First-principles data

r2SCAN+rVV10 predicts that an isolated Mn adatom on Cu(100) under 1.5% biaxial tensile strain (remark: not checked against measurements) has a lowest hopping diffusion barrier of 0.436 eV and an activation barrier for atomic exchange between the adatom and the surface layer of 0.825 eV.